Calculated properties

| compound | system | method | remark | net Ni growth per cycle at 100 °C [atoms/nm²] | net Si growth per cycle at 100 °C [atoms/nm²] | net Ni growth per cycle at 400 °C [atoms/nm²] | net Si growth per cycle at 400 °C [atoms/nm²] |
|---|---|---|---|---|---|---|---|
| thermal ALD of Ni2Si on Ni-terminated δ-Ni2Si(100) (axes b < a < c) from Ni(iPr-amd)2, then SiH4, then H2 | doses: 10 Pa for 2 s then 100 Pa for 10 s then 100 Pa for 10 s, with 5 s purges, iPr-amd: N,N'-diisopropylacetamidinate | a mean-field microkinetic model on optB88-vdW//rev-vdW-DF2 (worse than guessing on published processes) | this model missed its lab check; growth from the precursor alone may be false; the model has no sink for the precursor's carbon, so any that stays limits growth; saturation is unsure, as dense layers rebuild the surface; unlimited, CVD-like growth from an endless supply of gas, off the film's composition, with solid C favoured | 0.99 | 2.0 | 2000 | 4000 |